Computed values

| Crystal | Symmetry | Case | Theory | Remark | Highest optical phonon frequency at Γ [cm-1] |
|---|---|---|---|---|---|
| chalcopyrite zinc tin nitride | - | 5 GPa | PBEsol | without LO-TO splitting | 664 |
| NaCl-type hafnium carbide | - | +3% biaxial (111) strain at constant perpendicular cell length | r2SCAN | without LO-TO splitting | 368 |
| InNb5 | P4/mmm, no. 123 | - | HSE06 | without LO-TO splitting | 227 |
| AuAgLi6O2 | P-6m2, no. 187 | - | r2SCAN | without LO-TO splitting | 702 |